Calculated properties

O-deficient site (V_O) with 2 H added, close to the a-Al2O3/a-SiO2 interface, 1.2 Å into the a-Al2O3 from interface 1
functional: r²SCAN
remark: one site in one model; includes a wider rearrangement of the stack; an unsure charge correction; a lower structure may be missing; not checked against measurements
binding energy of 2 H relative to free atoms (positive = bound), in charge state +2 before and after: 4.23 eV
total energy gain from adding 2 free H atoms, with the Fermi level in the middle of the gap of amorphous Al2O3: 4.23 eV

complex of one oxygen vacancy and 2 hydrogen atoms near the interface of orthorhombic-phase HfO2(100) on amorphous SiO2, at a depth of 0.7 Å in orthorhombic HfO2, measured from interface 1
functional: HSE
remark: one site in one model; a lower state of another sort isn't counted; not checked against measurements
binding energy of 2 H relative to free atoms (positive = bound), in charge state +2 before and after: 5.27 eV
binding energy (positive if bound) relative to 2 free H atoms (Fermi level at mid-gap of orthorhombic HfO2): 5.27 eV

O vacancy with added 2 H near the interface of La-doped HfO2/SiO2 on Si(001), interface 2 (first one between SiO2 and HfO2), 0.2 Å into a-HfO2
functional: HSE
remark: one site in one model; includes a wider rearrangement of the stack; a lower structure may be missing; not checked against measurements
binding energy of 2 H relative to free atoms (positive = bound), in charge state +2 before and after: 4.18 eV
Eb relative to 2 isolated H atoms (Eb > 0 if bound), EF at midgap of Si: 4.18 eV
dissociation energy into 2 free H atoms, Fermi level at the CBM of Si: 4.50 eV

complex of one oxygen vacancy and 2 hydrogen atoms near the interface of orthorhombic-phase Hf0.5Zr0.5O2(100) on amorphous SiO2, at a depth of 5.9 Å in orthorhombic Hf0.5Zr0.5O2, measured from interface 1
functional: HISS
remark: one site in one model; a broken-symmetry spin state; not checked against measurements
binding energy of 2 H relative to free atoms (positive = bound), in charge state -2 before and after: 5.87 eV